DFT results

With r²SCAN, we obtain for a Zn atom (bonded to 3 O; to 4 O without the defect; 2.70 Å from the defect) at an O vacancy holding one H (charge +1; as H on metal; the missing O was bonded to 2 In and 1 Zn; nearest metals In at 2.1 Å, In at 2.1 Å, Zn at 2.7 Å, Zn at 3.6 Å and Zn at 3.6 Å) in underdense amorphous InGaZnO<sub>4</sub> of density 5.53 g/cm³ (remark: such values missed their lab check; a learned potential made the glass) a ⁶⁷Zn quadrupole coupling C_Q (eQV_zz/h) of 54.4 MHz and an asymmetry parameter η of the electric field gradient tensor of 0.01.